Calculated properties

| formula | case | method | remark | vacancy-hop activation energy relative to Ta self-diffusion (migration barrier difference minus binding energy) [eV] |
|---|---|---|---|---|
| Ti on Ta's site in amorphous Ni50Ta50 | mean over sites | PBEsol on r²SCAN geometries | the same calculation in r2SCAN missed its lab check; a learned potential made the glass; only 2 sites gave a value; sites were chosen for an easy hop of the host's atom | -0.13 |
| La substituted at the Ta position in non-crystalline TaB2 | mean across local environments, one per site | PBEsol on r²SCAN geometries | not checked against measurements; a learned potential made the glass; other atoms move most in some hops; some hops differ from the host atom's; only 2 sites gave a value; sites were chosen for an easy hop of the host's atom | -1.86 |